[r2SCAN + SOC] BaHf(BO3)2 [R-3c], holes: Seebeck coefficient at 900 K (doping 1e+18 per cm³) = 786 μV/K, Seebeck coefficient at 900 K (doping 1e+19 per cm³) = 588 μV/K, Seebeck coefficient at 900 K (doping 1e+20 per cm³) = 390 μV/K, Seebeck coefficient at 900 K (doping 1e+21 per cm³) = 196 μV/K
[HSE06 + SOC] AgBi4F13 [I-4], electrons as charge carriers (remark: The electrons are so heavy that they may hop rather than move in bands, which the calculation assumes): Seebeck coefficient at 900 K (doping 1e+18 per cm³) = -812 μV/K, Seebeck coefficient at 900 K (doping 1e+19 per cm³) = -614 μV/K, Seebeck coefficient at 900 K (doping 1e+20 per cm³) = -415 μV/K, Seebeck coefficient at 900 K (doping 1e+21 per cm³) = -214 μV/K
[HSE06 + SOC] PtS2 [R-3m], holes: Seebeck coefficient at 900 K (doping 1e+18 per cm³) = 790 μV/K, Seebeck coefficient at 900 K (doping 1e+19 per cm³) = 592 μV/K, Seebeck coefficient at 900 K (doping 1e+20 per cm³) = 393 μV/K, Seebeck coefficient at 900 K (doping 1e+21 per cm³) = 196 μV/K
[r2SCAN + SOC] AgCu2SbSe4 [I-42m], electrons as charge carriers (remark: The undoped crystal's own electrons and holes change the coefficient by 10 μV/K or more up to 10²⁰ per cm³ at 300 K, up to 10²⁰ at 600 K and up to 10²¹ at 900 K, and the second set's often at heavier doping and lower temperature too. Those values, of which some even have their sign reversed, hang on the overlap, and on giving electrons and holes the same relaxation time. r2SCAN can close a real gap): Seebeck coefficient at 900 K (doping 1e+18 per cm³) = 29 μV/K, Seebeck coefficient at 900 K (doping 1e+19 per cm³) = 26 μV/K, Seebeck coefficient at 900 K (doping 1e+20 per cm³) = -9 μV/K, Seebeck coefficient at 900 K (doping 1e+21 per cm³) = -81 μV/K
[r2SCAN + SOC] Sr4Bi2O [I4mm], electrons (remark: The undoped crystal's own electrons and holes change the coefficient by 10 μV/K or more up to 10¹⁸ per cm³ at 900 K, and the second set's often at heavier doping and lower temperature too. Those values hang on the gap, and on giving electrons and holes the same relaxation time. r2SCAN usually makes a gap too narrow. HSE06 gives these bands a gap of 0.88 eV): Seebeck coefficient at 900 K (doping 1e+18 per cm³) = -436 μV/K, Seebeck coefficient at 900 K (doping 1e+19 per cm³) = -316 μV/K, Seebeck coefficient at 900 K (doping 1e+20 per cm³) = -157 μV/K
[r2SCAN + SOC] InAl3N4 [Cm], electrons: Seebeck coefficient at 900 K (doping 1e+18 per cm³) = -465 μV/K, Seebeck coefficient at 900 K (doping 1e+19 per cm³) = -271 μV/K, Seebeck coefficient at 900 K (doping 1e+20 per cm³) = -107 μV/K
[HSE06 + SOC] ordered K1.5Na0.5PO3F [P-3m1], holes: Seebeck coefficient at 900 K (doping 1e+18 per cm³) = 779 μV/K, Seebeck coefficient at 900 K (doping 1e+19 per cm³) = 580 μV/K, Seebeck coefficient at 900 K (doping 1e+20 per cm³) = 382 μV/K, Seebeck coefficient at 900 K (doping 1e+21 per cm³) = 186 μV/K
[HSE06 + SOC] 1T-S2Ti [P-3m1], holes: Seebeck coefficient at 900 K (doping 1e+18 per cm³) = 157 μV/K, Seebeck coefficient at 900 K (doping 1e+19 per cm³) = 336 μV/K, Seebeck coefficient at 900 K (doping 1e+20 per cm³) = 256 μV/K, Seebeck coefficient at 900 K (doping 1e+21 per cm³) = 109 μV/K